Simulation summary

fluorine interstitial (F_i) in the vicinity of the Si(001)–SiO2 interface (structural model 2), bonded to 2 Si (charge +1) or 1 Si (charge -1), 1.3 Å into Si from interface 1 by TASK (remark: one site in one model; includes a wider rearrangement of the stack; its rebonding leaves an atom further out short of a bond; the defect moves or rebonds away from this site; its depth differs with its charge; the same calculation in HSE06 missed its lab check) → +1/-1 CTL with respect to the VBM of Si 0.22 eV